| Formula | Symmetry | Case | Theory | Remark | Result |
|---|---|---|---|---|---|
| W native oxide, modeled as a-WO3 with 4.1 OH/nm² | - | reaction O-H* + Ru(EtCp)(NC4H4) → O-Ru(NC4H4)* + EtCpH (Ru(EtCp)(NC4H4) = (ethylcyclopentadienyl)(pyrrolyl)ruthenium), 1.46 nm² surface unit cell, gas-phase pressure of 10 Pa | transition-state theory on HSE06-D3(BJ)//r2SCAN+rVV10 | r2SCAN+rVV10 missed its lab check on sticking probabilities; a lower path may exist; one patch of a glass that a learned potential made; with estimated vibrations | log10 of the net rate per site in s⁻¹ at 150 °C, ignoring competing reactions -13.4; log10 of the net rate per site in s⁻¹ at 250 °C, ignoring competing reactions -8.2; log10 of the net rate per site in s⁻¹ at 350 °C, ignoring competing reactions -6.4; log10 of the net rate per site in s⁻¹ at 450 °C, ignoring competing reactions -5.2 |
| Mo(NH3)Br4(ad) → Mo(NH3)Br3(ad) + Br(ad) on β-Mo2N(001) (Mo/N-terminated) | - | - | rev-vdW-DF2 | this method missed its lab check; further bonds break past the saddle | forward activation barrier from the adsorbed reactant 0.17 eV |
| α-cristobalite SiO2(101) with a single-silanol density of 4.9 × 10^14 cm⁻² | - | etch step (*CH2)2(*O)SiF + HF(g) + H2O(g) → (*CH2)(*O)SiF2 + *CH3 + H2O(g) (HF breaking the Si-C back bond, with H2O as the proton's relay; CH2 in place of two of the site's O neighbours), 1.63 nm^2 surface supercell | r2SCAN+rVV10 | this method missed its lab check on barriers | activation energy from the adsorbed state 2.09 eV; transition-state energy vs. reactants at infinite separation 0.73 eV; reverse activation energy from the adsorbed products 2.36 eV |
| IGZO | P2/m, no. 10 | Re substitutional on Ga, cation-ordered cell, M = 1 μB at charge +3, M = 2 μB at charge +2 | r²SCAN | this method missed its lab check | trap level Et − Ev (3+/2+) 0.45 eV; trap depth Ec − Et (3+/2+) 1.34 eV |
| Ag5Sr | P6/mmm, no. 191 | - | GGA-PBEsol | not checked against measurements | spin-summed Fermi surface area 26.1 Å⁻²; vF (Fermi-surface average) 9.66 ×10⁵ m/s; density of states at the Fermi level 0.370 states/(eV atom) |
| the aqueous cleavage of the Si-O bond of Si(OH)3-OSi(OH)3 (a cluster model of SiO2) by OH⁻ | - | 4 further explicit waters, etchant at 1 mol/L, associative path | r2SCAN-D4/SMD//B3LYP-D4 | this method missed its lab check | Gibbs free energy barrier at 25 °C (largest rise from the reactants or any preceding minimum) 60.8 kJ/mol; log10(k_Eyring/s⁻¹) per bond at 25 °C with 1 mol/L etchant 2.1 |
| the reaction cyclo[CH(SiI2)CHCHCHCH]* → (Cp)* + SiI2* on Si-terminated TaSi2(10-12) | - | - | RPBE//rev-vdW-DF2 | not checked against measurements | reaction energy for separately adsorbed reactants and products 0.06 eV |
| niobium | Im-3m, no. 229 | B at an interstitial site, minimum-energy geometry along the jump path | r²SCAN | the same calculation in PBEsol missed its lab check | lowest eigenvalue of the elastic dipole tensor (positive for lattice expansion) 9.9 eV; middle principal value of the elastic dipole tensor Pij (positive = expands the crystal) 9.9 eV; largest eigenvalue of the defect force-dipole tensor (positive when the defect expands the lattice) 16.9 eV |